- Sr2MgZnP2F2 (P-4m2), 1 + 1 superlattice: WC shear sound speed (polycrystalline) 2.987 km s⁻¹, Debye temperature derived from elastic moduli 373.1 K
- ZrNbMo2Si2 (Pmn21): r²SCAN D(E) averaged from about 0.4 eV below to about 0.4 eV above E_F 0.560 states/eV per atom
- ZrTiTe4 (P2/m): HSE06+D3(BJ) theoretical band gap 0.00 eV
- Ga2AlInPAs3 (Pm), 1 + 1 superlattice: HSE cell volume per atom 23.5 Å^3/atom
- MgSnPAs (Cc): SCAN (remark: doubtful: it includes the strain energy of another functional's geometry) enthalpy of formation -0.37 eV atom⁻¹
- CoNiSi (Pnma): r²SCAN D(E) averaged from about 0.4 eV below to about 0.4 eV above E_F 0.766 states/eV per atom
- Hf2Ti3Rh (R-3m): GGA-PBEsol enthalpy of formation -0.36 eV atom⁻¹
- Mn2FeNi (Cmmm): GGA-PBEsol (remark: doubtful) magnetic moment per atom 0.38 μB per atom
- Ag2PbS3 (Cmc21): GGA-PBEsol enthalpy of formation -0.09 eV atom⁻¹
- TaTiNbMo3 (P2/c), 2 + 2 superlattice: PET-MAD-S 1.6 (machine-learned potential) Voigt–Reuss–Hill shear modulus 65.92 GPa, polycrystalline Young's modulus (Hill) 173.2 GPa, ν_VRH 0.313, longitudinal sound velocity v_l (polycrystalline) 4.889 km s⁻¹, shear sound speed (polycrystalline) 2.549 km s⁻¹, Debye temperature derived from elastic moduli 332.7 K
- ScSeF (P4/nmm): DFT-LDA conduction-band effective mass 0.52 m₀
- Cs2KCu3AsP (R3m): MACE-MPA-0 (machine-learned potential) cell volume per atom 30.6 Å^3/atom